DFT results

We ran r2SCAN+rVV10 on CsTi2Br9 (space group P2/c) and found that its calculated smallest direct gap is 1.89 eV.

When RbPuSe4 (space group P4/nbm) is calculated with r2SCAN+rVV10, the dNN(Se–Se) is 2.40 angstrom, the dNN(Pu–Se) is 3.02 angstrom and the dNN(Rb–Se) is 3.53 angstrom.

When AuO (space group C2/m) is calculated with r2SCAN+rVV10 shifted to the HSE06 gap, the static index of refraction (electronic only) is 3.31, the high-frequency dielectric constant is 10.9, the real part of the complex refractive index at 589 nm is 2.61, the long-wavelength Δn is 1.623, the refractive-index anisotropy at 589 nm is 1.438 and the threshold energy for direct absorption of 1 per micrometer is 1.35 eV.

We ran r2SCAN+rVV10 on Ba2PdSe (space group Cmcm) and found that its interband ε2 at 3 eV is 5.0 and its interband ε2 at 5 eV is 4.0.

When Zr2AsSe2 (space group R-3m) is calculated with r2SCAN+rVV10, the DOS-weighted average of E − EF over occupied Se 4p states is -3.20 eV.

When VRu (space group Pmma) is calculated with r²SCAN, the density of states at the Fermi level is 0.44 per eV per atom.

We ran r2SCAN+rVV10 on Sr3TeS2 (space group P-3m1) and found that its B0 is 47 GPa.

When SrCaMnNbO6 (space group I-4m2) is calculated with HSE, the calculated electronic band gap is 2.34 eV.

We ran r2SCAN+rVV10 on Nb2PtSe2S4 (space group C2/m) and found that its shear modulus μ is 25.1 GPa, its modulus of elasticity is 63.3 GPa, its Poisson coefficient is 0.26, its mass per unit volume is 5.97 g/cm^3, its B is 33.0 GPa and its universal anisotropic index is 4.2.

When YPd15Sb4 (space group P4/mmm) is calculated with r²SCAN, the CIE 1976 lightness is 82, the a* value is 1, the CIELAB yellow-blue coordinate b* is 4 and the CIELAB chroma is 4.

When Au3Sn2 (space group P-3m1) is calculated with r²SCAN, the DOS at the Fermi level (SOC included) is 0.32 per eV per atom.

When Ca3Ni2Ga4 (space group C2/m) is calculated with r²SCAN, the average Bader volume of Ca is 14.5 Å3, the average Bader volume of Ni is 18.9 Å3 and the average Bader volume of Ga is 25.3 Å3.